Calculated properties

* MnIr<sub>5</sub>, film with its surfaces parallel to the (010) planes, ≈11 Å thick, Ir → Co substitution at the outermost Ir sites: vdW-DF-cx total magnetic moment per atom 0.74 μ_B/atom
* FePd2Zn (space group P4/mmm), (110) surface, 7.8 Å film: GGA-PBEsol total magnetic moment per atom 0.85 μ_B/atom
* SrNi<sub>2</sub>ZnF<sub>8</sub> (space group Cmmm), (100) surface plane, 10.2 Å thick film: HSE total magnetic moment per atom 0.33 μ_B/atom
* Co<sub>2</sub>NiGa<sub>3</sub> (space group P-3m1), (10-10) surface plane, 3.5 Å thick film: GGA-PBEsol total magnetic moment per atom 0.29 μ_B/atom